Simulation summary

amorphous HfO2 with 6.7 OH per nm², reaction O-H* + InMe3 → O-InMe2* + CH4 (InMe3 = trimethylindium) at a full inhibitor layer of aniline (bound by aniline + OH* → C6H6N* + H2O; 4.2 per nm²), 1.19 nm² cell, gas at 10 Pa | transition-state theory on ωB97M-V//r²SCAN+rVV10 (remark: not checked against measurements; one patch of a glass that a learned potential made; with estimated vibrations) | Ea(from adsorbed state, 250 °C) in the Arrhenius rate law 1.45 eV | log k (base 10, k in s⁻¹) for the surface reaction from the adsorbed state at 250 °C -4.8 | log10 kr (reverse reaction, kr in s⁻¹) at 250 °C -8.7 | base-10 logarithm of the reactive sticking coefficient, 250 °C -15.3